DFT results

chalcopyrite silver indium telluride / r²SCAN+rVV10 / density: 5.93 g/cm³ / energy above competing phases: -20 meV/atom / cohesive energy: 3.03 eV/atom [lab value: density = 6.08 g/cm³ (chalcopyrite), cohesive energy = 2.68 eV per atom (heat of atomization)]
Ca$_4$MgO$_5$ (I4), gap: HSE06, wavelength: 589, thickness: 500 / r²SCAN with independent particles and HSE06's gap / spread of the onset of absorption between polarisations: 0.02 eV / absorption coefficient at 589 nm: 0.00 per μm / limiting solar efficiency of a film 500 nm thick: 0.0 % / electronic permittivity by independent particles: 3.27 / Abbe number: 45.0
Mn$_3$CoSi$_4$ (R3) / r²SCAN+rVV10 / largest atomic moment: 2.08 μB / magnetisation: 0.79 T / size of the spin polarisation at Fermi level: 62 % / lead of parallel spins over the best other order: 24 meV per magnetic atom
Mg$_3$MnNi$_8$ (R3m), (10$\bar{1}$4) facet / DFT (r2SCAN) / surface energy: 1.9 J/m2
LaCuSi (P6$_3$/mmc), (10$\bar{1}$2) facet / learned potential, on a structure that it relaxed and DFT didn't / adsorption energy of O by a learned potential, on a structure that it relaxed and DFT didn't: -2.12 eV
CaZn$_2$ (P6$_3$/mmc), (10$\bar{1}$2) facet / DFT (r2SCAN) / surface energy: 0.9 J/m2
Ca$_2$LaGeN (P4/mmm) / hybrid DFT (HSE06) / theoretical band gap: 0.0 eV
MgCdSn$_2$P$_4$ (I$\bar{4}$) / DFT (r2SCAN) / energy of the cheapest swap of two unlike atoms: 0.01 eV
LuSF (R$\bar{3}$m) / hybrid DFT (HSE06) / theoretical least direct gap: 4.31 eV / theoretical band gap with spin-orbit coupling: 3.31 eV
Ni2Zn11 (I-43m) / DFT (PBEsol) / magnetic moment: 0.0 μB/atom
MgZr$_5$Al$_3$ (P6$_3$/mcm) / DFT (r2SCAN) / density: 5.12 g/cm³ / energy above competing phases: 16 meV/atom / cohesive energy: 4.94 eV/atom / states at Fermi level: 0.76 per eV per atom
Pd$_4$B (C2/c), (001) facet / the study of adsorption in the RPA (on RPBE's orbitals and structures) / energy of CO on one atom less that at its best other site, in the RPA: 0.28 eV